Simulation summary

H_i in a-In-Sn-O (In:Sn = 5:1) by r2SCAN (remark: a learned potential made the glass; not checked against measurements; the RPA puts such levels lower in energy; some of its traps are shallow in r2SCAN, and may ionise in a larger cell) => inter-sample standard deviation of the +1/-1 thermodynamic charge transition level, between the lowest-energy sites of each charge state 0.20 eV
interstitial hydrogen in amorphous indium tin zinc oxide (In:Sn:Zn = 4:1:1) by DD-PBE0 (remark: a learned potential made the glass; not checked against measurements) => (+1/-1) transition level standard deviation over samples (most stable site per charge, only hydride configurations in the -1 state) 0.11 eV